First-principles data

TiSiO4 (Cmmm) / hybrid DFT (HSE06) / calculated smallest direct gap 2.465 eV
Eu3PBi (P-6m2) / PET-OMat-S (machine-learned potential) (remark: without LO-TO splitting) / highest zone-center phonon frequency 230 cm⁻¹
lithium lead nitride LiPbN (P42/mmc), P = 4.5 GPa / RPBE / density of states within about 0.2 eV of the Fermi level 0.239 states/eV per atom
Al2CS (R3m), -1% uniaxial strain along [1-100] / DFT (PBEsol) / calculated smallest direct gap 1.631 eV